Simulation summary

HSE06 hybrid DFT predicts that a Zn dopant on a Sn site in CaPd₂Sn [P6₃/mmc] (1 in 8) has a mean density of states in a window of roughly ±0.4 eV centred on EF of 0.385 states/eV per atom.

HSE06 hybrid DFT predicts that Gd substituting for Hf in cotunnite HfO2 [Pnma] (12.5% Gd) has a computed largest energy gap near the Fermi level of 4.575 eV and a computed highest occupied to lowest unoccupied eigenvalue gap of 0.000 eV. When undoped HfO2 (monoclinic, P21/c) is measured, the band gap is 6.0 eV (approximate).

r2SCAN meta-GGA predicts that the (101̄0) face of Mg₂PdGa₃ [P6₃/mmc] (9.0 Å film) has a γ_surf of 0.74 J m⁻².

r2SCAN meta-GGA gives a Sn dopant on an Ir site in Ba₂IrO₄ [I4/mmm] (1 in 5) a lattice parameter a of 4.045 Å, a c-axis lattice parameter of 13.32 Å, an average of the 6 shortest interatomic distances from the doping site of 2.061 Å and a volume change per atom of 1.521 %.

MACE-MPA-0 (machine-learned potential) predicts that LaY₄As₅ [C2/m] (remark: without LO-TO splitting) has a highest-frequency Γ mode without LO–TO splitting of 186 cm^-1.

MACE-MPA-0 (machine-learned potential) predicts that Co₉PdB₄P₂ [C2/m] (far pair) has a pair interaction energy (negative = attractive) of -0.157 eV.

r2SCAN meta-GGA gives a Zn dopant on a Li site (next to 1 As, 3 Li and 2 Sb) in Cs₂Li₄AsSb [Pmm2] (1 in 16) a ΔE_sub of 1.34 eV.

HSE06 hybrid DFT predicts that YSc₂Ag₃S₆ [P31m] has a calculated density of 4.413 g/cm3, an average distance from each atom to its closest neighbor of 2.539 Å, a lattice parameter a of 6.700 Å, a c-axis lattice parameter of 6.726 Å, a mean interatomic distance between yttrium and its 6 nearest neighbouring atoms of 2.731 Å and a mean interatomic distance between scandium and its 6 nearest neighbouring atoms of 2.601 Å.

GFN1-xTB (tight binding) gives an In dopant on a Ge site (next to 1 C) in Ge₂Si₃C₅ [P1] (1 in 8) a mean density of states in a window of roughly ±0.4 eV centred on EF of 0.104 states/eV per atom.

r2SCAN meta-GGA predicts that a Se dopant on a Cl site in Ba₂AuO₂Cl [R3̄m] (1 in 7) has a lattice parameter a of 4.323 Å, a c-axis lattice parameter of 29.10 Å, an average of the 12 shortest interatomic distances from the doping site of 3.570 Å and a volume change per atom of 0.627 %.

GGA-PBEsol gives Cd substituting for Li in ferroelectric LiTaO3 [R3c] (1 in 8) a ΔE_sub of 4.00 eV.

GFN1-xTB (tight binding) predicts that a Mo dopant on a Nb site in Nb₃S₄ [P6₃/m] (1 in 12) has a mean density of states in a window of roughly ±0.4 eV centred on EF of 0.841 states/eV per atom.

r2SCAN meta-GGA predicts that Fe substituting for Ta (12-fold site) in Ta3B2 [P4/mbm] (1 in 18) has a ΔE_sub of 0.67 eV.

BEEF-vdW gives a neutral vacant Pt site in Nb₂PtNi [P4/mmm] (32-atom cell, from the pure elements) (remark: doubtful: it includes the strain energy of another functional's geometry) a formation enthalpy of 3.43 eV.

AM05 gives Cd3Zn5O8 [Pm] a formation energy of -1.33 eV atom⁻¹.

GGA-PBEsol predicts that the (100) face of ScTi₂PtN [I4/mcm] (11.4 Å film) has a work function of 3.10 eV.